DD-r²SCAN run on monoclinic HfO2 (P21/c), Pd on the Hf site, μ_tot(q = +1) = 1 μB, μ_tot(q = 0) = 0 μB (remark: such values missed their lab check) finished: vertical emission energy if radiative (electron capture at charge +1) = 4.49 eV